{"compound": "outward hopping of atomic O at the Ru(10-10) facet", "system": "adsorbate density 4.3 O nm⁻² (3/cell), subsurface-to-surface path of the weakest-bound atom between its lowest-energy sites, initial depth up to 2.15 Å, remaining adsorbates on the surface", "method": "BEEF-vdW on rescaled rev-vdW-DF2 geometries", "remark": "not checked against measurements; the saddle leads to a state with another adatom moved", "ZPE-uncorrected overall barrier [eV]": 0.00}
{"compound": "fluorinated monoclinic ZrO2(-111), with 18.0 F per nm²", "system": "ligand transfer F* + BBr3 → Br* + BFBr2, which hands Br to a top Zr atom (originally bonded to 5 F and 3 O), 1.33 nm² cell", "method": "ωB97M-V//r2SCAN+rVV10", "remark": "r2SCAN+rVV10 missed its lab check on barriers; a higher saddle may lie on the way; includes a rearrangement after desorption; the starting site has a lower form; the surface is metastable, as it has a lower form", "overall barrier height with desorption, max(E_j − E_i) for state j after state i [eV]": 0.37}
{"compound": "migration of atomic oxygen into the Ir(211) stepped surface", "system": "O coverage 5.5 nm⁻² (4 per cell), least strongly bound atom, lowest-energy subsurface site at depth ≤ 2.15 Å → lowest-energy site at depth 2.15–4.3 Å, others stay on the surface", "method": "RPBE on rescaled rev-vdW-DF2 geometries", "remark": "not checked against measurements", "ZPE-uncorrected overall barrier [eV]": 3.16}
{"compound": "amorphous SiO2 with a surface concentration of 1.4 free –OH sites/nm²", "system": "etch step (*O)2Si(OH)2 + H2O(g) + H2O(g) → (*O)Si(OH)3 + *OH + H2O(g) (H2O breaking the Si-O back bond, with a second H2O as the proton's relay; once the site has reacted with 1 H2O), at the silicon atom originally bound to oxygen at 1.61, 1.62, 1.63 and 1.63 Å, with the 1.63 Å bond being cleaved, 1.45 nm² slab model", "method": "RPBE//r2SCAN+rVV10", "remark": "r2SCAN+rVV10 missed its lab check on barriers; a better way to the gas may need less; one patch of a glass that a learned potential made; one site of one small amorphous model; the barrier may be largely the molecule's release from another site; the surface is metastable, as it has a lower form", "overall barrier height (greatest energy of any state above any preceding one, desorption steps included) [eV]": 0.70}
{"compound": "β-ZrF4(-111)", "system": "ligand transfer F* + Al(C2H5)3 → C2H5* + AlF(C2H5)2, which hands C2H5 to a top Zr atom (originally bonded to 6 F), 1.80 nm² cell", "method": "r2SCAN+rVV10", "remark": "this method missed its lab check on barriers; a higher saddle may lie on the way; a lower path may exist; a more strongly bound state lies off this path", "overall barrier height with desorption, max(E_j − E_i) for state j after state i [eV]": 1.20}
{"compound": "inward diffusion of H at the Pt(111) surface", "system": "the most weakly bound atom of an adsorbed layer of 10.6 H atoms/nm² (5 per cell), with the others left on the surface, from its most stable site up to 2.15 Å deep to that 2.15 to 4.3 Å deep", "method": "BEEF-vdW on rescaled rev-vdW-DF2 geometries", "remark": "not checked against measurements", "ZPE-uncorrected overall barrier [eV]": 0.19}
{"compound": "O diffusion into the Si-terminated C49-TiSi2(021) surface", "system": "axes a < c < b, 1.2 O atoms/nm², from its most stable site on the surface to that up to 2.37 Å deep", "method": "BEEF-vdW on rescaled rev-vdW-DF2 geometries", "remark": "not checked against measurements; the real surface would probably be partly covered by its own adatoms; the saddle leads to a state with a displaced host atom", "ZPE-uncorrected overall barrier [eV]": 2.72}
{"compound": "wurtzite ZnO(0001) with a bridging hydroxyl coverage of 5.6 OH/nm²", "system": "reaction O-H* + SiH3(NiPr2) → O-SiH3* + HNiPr2 (first ligand exchange), 1.08 nm² surface cell", "method": "HSE06-D3(BJ)//r2SCAN+rVV10", "remark": "r2SCAN+rVV10 missed its lab check on barriers; a barrierless path may exist; a higher saddle may lie on the way; other bonds change too; the path ends above the lowest product, and the step's own rise may be far lower; the polar slab has an unscreened field", "overall kinetic barrier for reaction and desorption (largest cumulative climb between any state and a later one) [eV]": 1.44}
{"compound": "outward hopping of atomic N at the W(100) facet", "system": "1.2 nitrogen atoms per square nanometer, reaching the best surface site from the best buried site no deeper than 2.15 Å", "method": "BEEF-vdW on rescaled rev-vdW-DF2 geometries", "remark": "the same calculation in rev-vdW-DF2 missed its lab check", "ZPE-uncorrected overall barrier [eV]": 1.96}
{"compound": "α-AlF3(01-12) carrying one AlF3 adspecies", "system": "ligand transfer F* + AlCl(CH3)2 → CH3* + AlFCl(CH3), which hands CH3 to the added Al atom (originally bonded to 5 F), 1.92 nm² surface cell", "method": "ωB97M-V//r2SCAN+rVV10", "remark": "r2SCAN+rVV10 missed its lab check on barriers; a higher saddle may lie on the way; a more strongly bound state lies off this path; the barrier may be largely the molecule's release from another site", "overall barrier height with desorption, max(E_j − E_i) for state j after state i [eV]": 2.03}
{"compound": "LaF3(0001)", "system": "ligand transfer F* + HCl → Cl* + HF, which hands Cl to a top La atom (originally bonded to 9 F), 1.33 nm² surface cell", "method": "RPBE//r2SCAN+rVV10", "remark": "r2SCAN+rVV10 missed its lab check on barriers; a more strongly bound state lies off this path", "overall barrier height with desorption, max(E_j − E_i) for state j after state i [eV]": 0.26}
{"compound": "Si0.5Ge0.5(100)-(2×1), with one Cl on each dimer atom", "system": "etch step (*Ge)GeCl3 + *Si-Cl → *Ge-*Si + GeCl4(g), where the two that stay were already bonded before the step (GeCl4 leaving, with a neighbour's Cl; once the site has reacted with 2 HCl), at the Ge that starts bonded to Cl at 2.15, Cl at 2.15, Cl at 2.16 and Ge at 2.49 Å, whose 2.49 Å bond breaks, 1.22 nm² cell", "method": "RPBE//r2SCAN+rVV10", "remark": "r2SCAN+rVV10 missed its lab check on barriers; a better way to the gas may need less; includes the strain of a crowded layer; one random arrangement of the alloy", "overall barrier height (greatest energy of any state above any preceding one, desorption steps included) [eV]": 0.46}
{"compound": "hydroxylated monoclinic HfO2(-111) with 2.3 terminal and 2.3 bridging OH/nm²", "system": "reaction O-H* + HfI4 → O-HfI3* + HI (first ligand exchange), 1.31 nm² surface cell", "method": "r2SCAN+rVV10", "remark": "this method missed its lab check on barriers; a higher saddle may lie on the way; a lower path may exist; other bonds change too; the path ends above the lowest product, and the step's own rise may be far lower", "overall kinetic barrier for reaction and desorption (largest cumulative climb between any state and a later one) [eV]": 1.35}
{"compound": "pristine (010) facet of β-phase Ga2O3", "system": "etch step *OH + *OH → *O + H2O(g) (H2O forming from OH and a neighbouring OH; once the site has reacted with 2 HF), 1.37 nm² surface cell", "method": "HSE06-D3(BJ)//r2SCAN+rVV10", "remark": "not checked against measurements; a better way to the gas may need less; a higher saddle may lie on the way; the initial surface may have a lower form; the saddle covers only a later part of the step; the surface is metastable, as it has a lower form", "overall barrier height (greatest energy of any state above any preceding one, desorption steps included) [eV]": 2.80}
{"compound": "Si(100)-(2×1), with one H on each dimer atom", "system": "reaction Si-H* + FeCp2 → Si-Fe(C5H5)* + CpH (ligand exchange on a hydrogen-ended surface), 1.18 nm² cell", "method": "HSE06-D3(BJ)//r2SCAN+rVV10", "remark": "not checked against measurements; a spin crossing wasn't calculated; its electronic state is in doubt", "overall kinetic barrier for reaction and desorption (largest cumulative climb between any state and a later one) [eV]": 2.16}
{"compound": "CaF2(111)", "system": "ligand transfer F* + HBr → Br* + HF, which hands Br to a top Ca atom (originally bonded to 7 F), 1.52 nm² cell", "method": "r2SCAN+rVV10", "remark": "this method missed its lab check on barriers; a barrierless path may exist; a higher saddle may lie on the way; a more strongly bound state lies off this path; the saddle covers only a later part of the step", "overall barrier height with desorption, max(E_j − E_i) for state j after state i [eV]": 0.42}
{"compound": "outward hopping of atomic P at the Nb(110) facet", "system": "1.6 P atoms/nm², from the most stable site 2.15–4.3 Å below the surface to the most stable surface site", "method": "r2SCAN+rVV10 on rescaled rev-vdW-DF2 geometries", "remark": "not checked against measurements", "ZPE-uncorrected overall barrier [eV]": 1.53}
{"compound": "bare anatase TiO2(001)", "system": "etch step (*Cl)2(*O)TiCl2 → the surface without it + TiCl4(g) (TiCl4 leaving; once the site has reacted with 4 HCl), 1.28 nm² cell", "method": "RPBE//r2SCAN+rVV10", "remark": "not checked against measurements; it's only for a move to another site; other bonds change too; the saddle may be that of another motion; the surface is metastable, as it has a lower form", "overall barrier height with desorption, max(E_j − E_i) for state j after state i [eV]": 0.92}
{"compound": "fluorine-passivated α-Al2O3(0001) with 15.3 fluorine atoms per nm²", "system": "ligand transfer F* + TiCl4 → Cl* + TiFCl3, which hands Cl to a top Al atom (originally bonded to 3 O and 3 F; already with 2 Cl in place of as many F), 1.37 nm² surface cell", "method": "HSE06-D3(BJ)//r2SCAN+rVV10", "remark": "r2SCAN+rVV10 missed its lab check on barriers; a higher saddle may lie on the way; a lower path may exist; a surface atom is also pulled from its site; the product has a lower form; the saddle may be that of another motion", "overall barrier height with desorption, max(E_j − E_i) for state j after state i [eV]": 2.79}
{"compound": "Ge(110), with one H on each top Ge atom", "system": "etch step (*Ge)(*GeH)2Ge• + CF3I(g) → (*Ge)(*GeH)2GeI + CF3(g) (the dangling bond taking I from CF3I), 1.36 nm² cell", "method": "rev-vdW-DF2//r2SCAN+rVV10", "remark": "r2SCAN+rVV10 missed its lab check on barriers; no saddle was found; semilocal DFT tends to lower or remove radicals' barriers; the barrier from the intact adsorbed state is unknown", "overall barrier height (greatest energy of any state above any preceding one, desorption steps included) [eV]": 0.20}
{"compound": "O migration (outward) at TaSi2(10-12) (Si termination)", "system": "adsorbate density 9.8 O nm⁻² (10/cell), subsurface-to-surface path of the weakest-bound atom between its lowest-energy sites, initial depth up to 2.15 Å, remaining adsorbates on the surface", "method": "BEEF-vdW on rescaled rev-vdW-DF2 geometries", "remark": "not checked against measurements; a whole plane shifted sideways, so it may depend on the slab's size", "ZPE-uncorrected overall barrier [eV]": 2.48}
{"compound": "Pd(111) with its terrace covered by 1.0 Cl per nm²", "system": "etch step *Pd + *Cl → PdCl(g) (the Pd is an adatom, and takes Cl from the terrace), 1.05 nm² surface cell", "method": "r2SCAN+rVV10", "remark": "not checked against measurements; r2SCAN+rVV10's magnetism here may be an artefact; the open-shell product is less sure; the saddle may be that of another motion", "overall barrier height with desorption, max(E_j − E_i) for state j after state i [eV]": 3.39}
{"compound": "Ni(111) with its terrace covered by 1.2 F per nm²", "system": "etch step *Ni + *F → NiF(g) (the Ni is an adatom, and takes F from the terrace), 0.83 nm² surface cell", "method": "rev-vdW-DF2//r2SCAN+rVV10", "remark": "not checked against measurements; a higher saddle may lie on the way; the open-shell product is less sure", "overall barrier height with desorption, max(E_j − E_i) for state j after state i [eV]": 3.16}
{"compound": "ZnF2(110)", "system": "ligand transfer F* + NbCl5 → Cl* + NbFCl4, which hands Cl to a top Zn atom (originally bonded to 5 F), 1.65 nm² cell", "method": "HSE06-D3(BJ)//r2SCAN+rVV10", "remark": "r2SCAN+rVV10 missed its lab check on barriers; a higher saddle may lie on the way; a lower path may exist; a more strongly bound state lies off this path; the product has a lower form; the saddle may be that of another motion", "overall barrier height with desorption, max(E_j − E_i) for state j after state i [eV]": 1.70}